{"compound": "PdAg5", "space_group": "#71", "method": "r²SCAN", "unscreened Drude ħω_p [eV]": 7.61, "minimum unscreened plasma energy over polarizations [eV]": 7.32, "localized surface plasmon resonance quality factor −ε_1/ε_2 at 633 nm": 1.1, "solar absorptance of an opaque sample [%]": 24, "visible light transmittance of a 10 nm film [%]": 42, "hyperbolic window width [eV]": 0.00}
{"compound": "MgCoZn12", "space_group": "#12", "method": "r²SCAN", "unscreened Drude ħω_p [eV]": 5.68, "minimum unscreened plasma energy over polarizations [eV]": 5.20, "ħω of the lowest plasmon [eV]": 12.76, "localized surface plasmon resonance quality factor −ε_1/ε_2 at 633 nm": 0.12, "solar absorptance of an opaque sample [%]": 31, "visible light transmittance of a 10 nm film [%]": 10}
{"compound": "Y4MgS5", "space_group": "#87", "method": "r²SCAN", "unscreened Drude ħω_p [eV]": 4.26, "minimum unscreened plasma energy over polarizations [eV]": 3.64, "ħω of the lowest plasmon [eV]": 2.79, "photon-energy span of the clear window above the plasmon [eV]": 1.52, "localized surface plasmon resonance quality factor −ε_1/ε_2 at 633 nm": 1.6, "solar absorptance of an opaque sample [%]": 34}
{"compound": "MgPd2Cu2", "space_group": "#12", "method": "r²SCAN", "unscreened Drude ħω_p [eV]": 6.59, "minimum unscreened plasma energy over polarizations [eV]": 6.44, "localized surface plasmon resonance quality factor −ε_1/ε_2 at 633 nm": 0.51, "solar absorptance of an opaque sample [%]": 31, "visible light transmittance of a 10 nm film [%]": 32, "hyperbolic window width [eV]": 0.00}
{"compound": "Y4IrGe8", "space_group": "#25", "method": "r²SCAN", "unscreened Drude ħω_p [eV]": 3.73, "minimum unscreened plasma energy over polarizations [eV]": 1.60, "ħω of the lowest plasmon [eV]": 15.81, "solar absorptance of an opaque sample [%]": 43, "visible light transmittance of a 10 nm film [%]": 31, "hyperbolic window width [eV]": 0.00}
{"compound": "Rh4Ge3As", "space_group": "#6", "method": "r²SCAN", "unscreened Drude ħω_p [eV]": 3.44, "minimum unscreened plasma energy over polarizations [eV]": 1.74, "ħω of the lowest plasmon [eV]": 20.17, "solar absorptance of an opaque sample [%]": 51, "visible light transmittance of a 10 nm film [%]": 20, "hyperbolic window width [eV]": 0.22}
{"compound": "C20H20F6O4PS8", "space_group": "#2", "method": "r²SCAN+rVV10", "unscreened Drude ħω_p [eV]": 0.79, "minimum unscreened plasma energy over polarizations [eV]": 0.00, "ħω of the lowest plasmon [eV]": 0.77, "onset of interband transitions [eV]": 8.75, "photon-energy span of the clear window above the plasmon [eV]": 7.98, "solar absorptance of an opaque sample [%]": 87}
{"compound": "YNb2Co2", "space_group": "#139", "method": "r²SCAN", "unscreened Drude ħω_p [eV]": 4.51, "ħω of the lowest plasmon [eV]": 14.35, "solar absorptance of an opaque sample [%]": 45, "visible light transmittance of a 10 nm film [%]": 18, "hyperbolic window width [eV]": 0.00, "absorptive part ε_2 of the interband dielectric function averaged from 800 to 2500 nm": 24}
{"compound": "Mg2AuGa", "space_group": "P21/m", "method": "r²SCAN", "unscreened Drude ħω_p [eV]": 6.49, "minimum unscreened plasma energy over polarizations [eV]": 5.15, "ħω of the lowest plasmon [eV]": 12.99, "localized surface plasmon resonance quality factor −ε_1/ε_2 at 633 nm": 0.45, "solar absorptance of an opaque sample [%]": 28, "visible light transmittance of a 10 nm film [%]": 22}
{"compound": "iron monosilicide (FeSi)", "space_group": "#221", "method": "r²SCAN", "unscreened Drude ħω_p [eV]": 2.49, "solar absorptance of an opaque sample [%]": 53, "visible light transmittance of a 10 nm film [%]": 22, "absorptive part ε_2 of the interband dielectric function averaged from 800 to 2500 nm": 19}
{"compound": "AgAuIn2", "space_group": "#38", "method": "r²SCAN", "unscreened Drude ħω_p [eV]": 7.60, "minimum unscreened plasma energy over polarizations [eV]": 7.30, "ħω of the lowest plasmon [eV]": 10.31, "localized surface plasmon resonance quality factor −ε_1/ε_2 at 633 nm": 1.2, "solar absorptance of an opaque sample [%]": 18, "visible light transmittance of a 10 nm film [%]": 18}
{"compound": "Y4GeSbTe2", "space_group": "#10", "method": "r²SCAN+rVV10", "unscreened Drude ħω_p [eV]": 3.48, "minimum unscreened plasma energy over polarizations [eV]": 3.34, "ħω of the lowest plasmon [eV]": 0.95, "photon-energy span of the clear window above the plasmon [eV]": 0.19, "solar absorptance of an opaque sample [%]": 63, "visible light transmittance of a 10 nm film [%]": 40}
{"compound": "NiPt3Ge2", "space_group": "#72", "method": "r²SCAN", "unscreened Drude ħω_p [eV]": 3.01, "minimum unscreened plasma energy over polarizations [eV]": 2.59, "ħω of the lowest plasmon [eV]": 16.80, "localized surface plasmon resonance quality factor −ε_1/ε_2 at 633 nm": 0.03, "solar absorptance of an opaque sample [%]": 43, "visible light transmittance of a 10 nm film [%]": 26}
{"compound": "YbTi2Al20", "space_group": "Fd-3m", "method": "r²SCAN", "unscreened Drude ħω_p [eV]": 2.79, "ħω of the lowest plasmon [eV]": 15.97, "localized surface plasmon resonance quality factor −ε_1/ε_2 at 633 nm": 0.46, "solar absorptance of an opaque sample [%]": 27, "visible light transmittance of a 10 nm film [%]": 12, "absorptive part ε_2 of the interband dielectric function averaged from 800 to 2500 nm": 94}
{"compound": "BaSr2Mg2In2", "space_group": "#166", "method": "r²SCAN", "unscreened Drude ħω_p [eV]": 1.71, "minimum unscreened plasma energy over polarizations [eV]": 1.62, "ħω of the lowest plasmon [eV]": 9.65, "localized surface plasmon resonance quality factor −ε_1/ε_2 at 633 nm": 0.06, "solar absorptance of an opaque sample [%]": 48, "visible light transmittance of a 10 nm film [%]": 31}
{"compound": "Y6SnGe2Te3", "space_group": "C2/m", "method": "r²SCAN+rVV10", "unscreened Drude ħω_p [eV]": 1.72, "minimum unscreened plasma energy over polarizations [eV]": 1.62, "ħω of the lowest plasmon [eV]": 15.10, "solar absorptance of an opaque sample [%]": 61, "visible light transmittance of a 10 nm film [%]": 40, "hyperbolic window width [eV]": 0.00}
{"compound": "La2ZnSi", "space_group": "#225", "method": "r²SCAN", "unscreened Drude ħω_p [eV]": 3.82, "ħω of the lowest plasmon [eV]": 12.65, "solar absorptance of an opaque sample [%]": 41, "visible light transmittance of a 10 nm film [%]": 20, "absorptive part ε_2 of the interband dielectric function averaged from 800 to 2500 nm": 34}
{"compound": "RuIr", "space_group": "#187", "method": "r²SCAN", "unscreened Drude ħω_p [eV]": 8.22, "minimum unscreened plasma energy over polarizations [eV]": 8.09, "solar absorptance of an opaque sample [%]": 27, "visible light transmittance of a 10 nm film [%]": 7, "hyperbolic window width [eV]": 0.00, "absorptive part ε_2 of the interband dielectric function averaged from 800 to 2500 nm": 53}
{"compound": "Pd4CuAg3", "space_group": "I4/mmm", "method": "r²SCAN", "unscreened Drude ħω_p [eV]": 6.79, "minimum unscreened plasma energy over polarizations [eV]": 6.43, "localized surface plasmon resonance quality factor −ε_1/ε_2 at 633 nm": 0.50, "solar absorptance of an opaque sample [%]": 34, "visible light transmittance of a 10 nm film [%]": 32, "hyperbolic window width [eV]": 0.00}
{"compound": "Hf2VCr3", "space_group": "#166", "method": "r²SCAN", "unscreened Drude ħω_p [eV]": 2.86, "ħω of the lowest plasmon [eV]": 9.21, "localized surface plasmon resonance quality factor −ε_1/ε_2 at 633 nm": 0.13, "solar absorptance of an opaque sample [%]": 38, "visible light transmittance of a 10 nm film [%]": 16, "absorptive part ε_2 of the interband dielectric function averaged from 800 to 2500 nm": 50}
{"compound": "V5Co", "space_group": "#65", "method": "r²SCAN", "unscreened Drude ħω_p [eV]": 5.21, "minimum unscreened plasma energy over polarizations [eV]": 4.74, "ħω of the lowest plasmon [eV]": 10.74, "localized surface plasmon resonance quality factor −ε_1/ε_2 at 633 nm": 0.15, "solar absorptance of an opaque sample [%]": 35, "visible light transmittance of a 10 nm film [%]": 17}
{"compound": "Y4CuTe3", "space_group": "#65", "method": "r²SCAN+rVV10", "unscreened Drude ħω_p [eV]": 2.67, "minimum unscreened plasma energy over polarizations [eV]": 2.32, "ħω of the lowest plasmon [eV]": 15.36, "solar absorptance of an opaque sample [%]": 58, "visible light transmittance of a 10 nm film [%]": 59, "hyperbolic window width [eV]": 0.00}
{"compound": "Zr2Rh4Pd2B", "space_group": "#139", "method": "r²SCAN", "unscreened Drude ħω_p [eV]": 3.26, "minimum unscreened plasma energy over polarizations [eV]": 2.96, "ħω of the lowest plasmon [eV]": 21.18, "solar absorptance of an opaque sample [%]": 45, "visible light transmittance of a 10 nm film [%]": 15, "hyperbolic window width [eV]": 0.00}
{"compound": "Sc4Pt2Sn", "space_group": "P63/mmc", "method": "r²SCAN", "unscreened Drude ħω_p [eV]": 2.22, "minimum unscreened plasma energy over polarizations [eV]": 2.03, "ħω of the lowest plasmon [eV]": 13.32, "solar absorptance of an opaque sample [%]": 45, "visible light transmittance of a 10 nm film [%]": 37, "hyperbolic window width [eV]": 0.00}